First-principles data

1. ScTaN2 in P63/mmc, +2.25% shear strain between [11-20] and [0001]: DFT (PBEsol) calculated band gap 0.0 eV